Q: What does PBEsol give for ordered Ge0.125Si0.875 (Amm2)?
A: The calculated smallest direct gap is 0.527 eV.